DFT results

[r2SCAN on HSE06 geometries] monoclinic ZrO2, complex of the O vacancy and a Ge-on-Zr substitution, charge -1, spin 1/2, on the O site with 3 Zr at a mean 2.09 Å, about C1 symmetry, nucleus: Zr with 6 O at 2.03 to 2.19 Å, 3.5 Å from the atom with the most spin: ⁹¹Zr nuclear quadrupole coupling constant (NQCC) = -67.0 MHz, spin-up minus spin-down electron count in the atom's Voronoi cell = 0.075 electrons
[r2SCAN on HSE06 geometries] HfZrO4 (space group Pc), Sc on Hf's site next to interstitial H, polar orthorhombic phase, Hf and Zr in alternate (001) planes, charge -1, spin 1/2, about C1 symmetry, nucleus: Zr with 7 O at 2.04 to 2.29 Å, 3.55 Å from the atom with the most spin (remark: not checked against measurements; this charge is never the stable one): ⁹¹Zr nuclear quadrupole coupling constant (NQCC) = 20.4 MHz